Task: estimate the r2SCAN result for rhombohedral Ba₂SrMnReO₈ in R3m (remark: doubtful: two programs disagree under PBEsol).
Answer: energy of mixing from Ba2SrMn2O8 and Ba2SrRe2O8 in the R-3m structure 5.688 meV/atom